Computed values

dissociation step *CHCHCCCHO → *CCCHO + *C2H2 on the (321) facet of Mo by RPBE//rev-vdW-DF2 → activation barrier relative to the adsorbed reactant 0.50 eV
the reaction SiHN(CH3)2* → N(CH3)2* + SiH* on Si-terminated Mo3Si(110) by rev-vdW-DF2 (remark: this method missed its lab check) → activation barrier relative to the adsorbed reactant 0.55 eV
elementary step CH3CH(CH3)CH3* + * → CH3C(CH3)CH3* + H* on Ru(10-15) by r2SCAN+rVV10//rev-vdW-DF2 (remark: the same calculation in rev-vdW-DF2 missed its lab check) → activation barrier relative to the adsorbed reactant 0.45 eV, transition-state energy referenced to the vapor-phase reactant -0.55 eV
CH3I* dissociation to CH3* and I* on the Mo/N termination of β-Mo2N(001) by optB88-vdW//rev-vdW-DF2 (remark: the same calculation in rev-vdW-DF2 missed its lab check) → activation barrier relative to the adsorbed reactant 0.24 eV, transition-state energy referenced to the vapor-phase reactant -0.92 eV
elementary step BCl3* + * → BCl2* + Cl* on Rh(111) by r2SCAN+rVV10//rev-vdW-DF2 (remark: the same calculation in rev-vdW-DF2 missed its lab check; the slab's lower magnetic state isn't used) → activation barrier relative to the adsorbed reactant 0.06 eV, transition-state energy referenced to the vapor-phase reactant -1.70 eV
H loss from CH2CHCHC* to give CHCHCHC* and H* on the Si-terminated (210) facet of TiSi (axis convention b < c < a) by RPBE//rev-vdW-DF2 → activation barrier relative to the adsorbed reactant 0.92 eV
cyclo[C(CH2CH3)(SiCl2)CHCHCHCH]* decomposition to adsorbed ethylcyclopentadienyl and SiCl2* over Ni/Si-terminated NiSi(111) by optB88-vdW//rev-vdW-DF2 (remark: the same calculation in rev-vdW-DF2 missed its lab check; a lower path, on which other bonds change too, may exist; a much lower path may exist) → activation barrier relative to the adsorbed reactant 1.63 eV
dissociation step *Ir(CH2CHCH)(CO)3 → *Ir(CO)3 + *CH2CHCH on the (111) facet of Ir by optB88-vdW//rev-vdW-DF2 (remark: the same calculation in rev-vdW-DF2 missed its lab check) → activation barrier relative to the adsorbed reactant 0.04 eV
elementary step CH3CHCH2* + * → CH2CHCH2* + H* on Cu(111) by RPBE//rev-vdW-DF2 (remark: the reactant is unbound in this method, so this means little) → activation barrier relative to the adsorbed reactant 1.21 eV
formation of CH2C* and an adsorbed hydrogen atom from CH2CH* on silicon-terminated C49-type TiSi2(021) (Miller indices for a < c < b) by r2SCAN+rVV10//rev-vdW-DF2 (remark: the same calculation in rev-vdW-DF2 missed its lab check) → activation barrier relative to the adsorbed reactant 0.74 eV
loss of one Cl atom from adsorbed SiClI to the surface, forming SiI* and Cl*, on Si-terminated MoSi2(112) in the tetragonal phase by RPBE//rev-vdW-DF2 → activation barrier relative to the adsorbed reactant 0.29 eV
dissociation of adsorbed AlH3(N(CH3)3) into adsorbed AlH3 and adsorbed N(CH3)3 on Al-terminated RuAl(100) by RPBE//rev-vdW-DF2 → activation barrier relative to the adsorbed reactant 0.61 eV, transition-state energy referenced to the vapor-phase reactant -0.67 eV
the reaction Co(PF2)(PF3)* → Co(PF3)* + PF2* on Al/Co-terminated CoAl(110) by rev-vdW-DF2 (remark: this method missed its lab check; an earlier saddle may be higher) → activation barrier relative to the adsorbed reactant 0.73 eV
ligand-loss step on Al/Rh-terminated RhAl(110) (Rh(CH3CH(CH2)CH3)Cl2* → RhCl2* + CH3CH(CH2)CH3*) by optB88-vdW//rev-vdW-DF2 (remark: the same calculation in rev-vdW-DF2 missed its lab check) → activation barrier relative to the adsorbed reactant 0.81 eV
the reaction Co(CH2CHCH2)* → Co(CH2CHCH)* + H* on Co/Si-terminated CoSi(100) precovered with 15.4 Si per nm², 1.17 nm² cell by rev-vdW-DF2 (remark: this method missed its lab check on clean surfaces' barriers; the surface itself rearranges; the layer rearranges into a higher form than its reference, and a lower one may exist; the barrier may be too low, as DFT didn't follow the whole path) → activation barrier relative to the adsorbed reactant 1.17 eV, activation barrier for the back reaction starting from separately adsorbed products 1.18 eV
cleavage of hydrogen from surface-bound CH4, with CH3 and H both staying adsorbed, on Mo5Si3(110) terminated by silicon by optB88-vdW//rev-vdW-DF2 (remark: the same calculation in rev-vdW-DF2 missed its lab check) → activation barrier relative to the adsorbed reactant 1.19 eV, transition-state energy referenced to the vapor-phase reactant 1.00 eV
surface dissociation step Ti(NH3)Cl2* + * → Ti(NH2)Cl2* + H* on N/Ti-terminated TiN(100) by optB88-vdW//rev-vdW-DF2 (remark: the same calculation in rev-vdW-DF2 missed its lab check) → activation barrier relative to the adsorbed reactant 0.74 eV